First-principles data

When the (001) surface of Y2ZrO5 [Pnma] is calculated with G0W0 from r2SCAN, with the vacuum from r2SCAN, the one-shot GW electron affinity at the most stable facet is 2.50 eV and the ionisation potential of the most stable crystal face from one-shot GW is 7.71 eV. We ran G0W0 from r2SCAN, with the vacuum from r2SCAN on a (010) slab of mullite-type Al<sub>5</sub>O<sub>6</sub>(BO<sub>3</sub>) (remark: a learned potential puts a cut that couldn't be used 0.18 J/m² lower) and found that its one-shot GW electron affinity at the most stable facet is 2.52 eV and its ionisation potential of the most stable crystal face from one-shot GW is 10.86 eV. We ran band alignment in G0W0 (on r2SCAN's bands) on the BiZrO<sub>4</sub>(01-1) surface [P-1] (remark: about 0.4 eV less on a face of like energy) and found that its one-shot GW electron affinity at the most stable facet is 4.58 eV. We ran G0W0 from r2SCAN, with the vacuum from r2SCAN on a (011) slab of cadmium diphosphate (Cd<sub>2</sub>P<sub>2</sub>O<sub>7</sub>) [P-1] and found that its one-shot GW electron affinity at the most stable facet is 3.61 eV and its ionisation potential of the most stable crystal face from one-shot GW is 9.38 eV.